Computed values

Rb$_{2}$C$_{6}$O$_{4}$Br$_{2}$·2H$_{2}$O in P2$_{1}$/c, No. 14, (1 0 1) facet, Rb (out of RbC$_{2}$O$_{2}$H) termination above Br, a half-occupied layer of H, O, C, C$_{2}$O$_{2}$H (out of RbC$_{2}$O$_{2}$H), RbC$_{2}$O$_{2}$H, C, O, Br, 2 H, Br, O, C, RbC$_{2}$O$_{2}$H and RbC$_{2}$O$_{2}$H, from the bulk band edges by r2SCAN+rVV10 => IP 4.60 eV